GeZn5O6 [P3m1] by PBE → hole effective mass mh* harmonically averaged over directions 2.989 m_e
SnGeO4 [I41md, No. 109], (001)-plane biaxial strain: +3%, cell clamped out of plane by PBEsol → hole effective mass mh* harmonically averaged over directions 1.461 m_e, strain energy Es 20.26 meV per atom, average in-plane stress (tensile positive) 9.556 GPa
Pb3ZrTi2O9 [P-3m1] by PBE → hole effective mass mh* harmonically averaged over directions 0.522 m_e
InScSi2O7 [C2, No. 5] by PBEsol → hole effective mass mh* harmonically averaged over directions 2.216 m_e